At the PET-OMat-S (machine-learned potential) level, LaRhGa3 (space group No. 107) shows a volume of 20.2 Å3/atom. According to DFT-PBEsol, MoZr3N4 (space group No. 187) has an average DOS within approximately ±0.2 eV of the Fermi level of 0.555 states/eV per atom, a polycrystalline shear modulus in the Voigt-Reuss-Hill approximation of 113.6 GPa, an E_Hill of 300.5 GPa, an elastic modulus C11 of 439.3 GPa, an elastic modulus C12 of 208.6 GPa and an elastic modulus C13 of 184.8 GPa.